Calculated properties

Calculations on Zr$_5$Al$_3$N (space group P6$_3$/mcm, hexagonal) with DFT (r2SCAN) yield a plasma frequency of 2.77 eV, a rms Fermi velocity of 2.88 ×10⁵ m/s, a resistivity times mean free path of 20.4 ×10⁻¹⁶ Ω m², a lowest plasma frequency of 1.84 eV, a highest plasma frequency of 4.03 eV and a resistivity times mean free path along best axis of 10.0 ×10⁻¹⁶ Ω m².